Simulation summary

Within rSCAN, ZrWAlC (P-3m1, trigonal) (P3m1 ordered phase, 0% dissimilar pairs) is found to have a mean density of states in a window of roughly ±0.4 eV centred on EF of 0.351 states/eV per atom.

Within DFT (PBE), Ba2FeNbO6 (Amm2, orthorhombic) ((001)-plane biaxial strain: -0.8%) is found to have a mean density of states in a window of roughly ±0.2 eV centred on EF of 0.253 states/eV per atom, a spin polarisation of the electronic states near the Fermi level of -47.49 %, a largest single-site spin moment (m_max) of 3.503 μ_B, an elastic strain energy of 1.401 meV per atom and an average in-plane stress (tensile positive) of -1.736 GPa.

ordered W0.75Mo0.25Se2 (Imm2, orthorhombic) ((010)-plane biaxial strain: -4.5%) was studied in PBE+D3(BJ) (remark: doubtful), where its electron effective mass m* equals 0.35 m₀.

Within BLYP+D4, cubic LaAlO3 (+2.25% biaxial strain in (001), no Poisson relaxation) (remark: without LO-TO splitting) is found to have a highest-frequency Γ mode without LO–TO splitting of 643 cm⁻¹.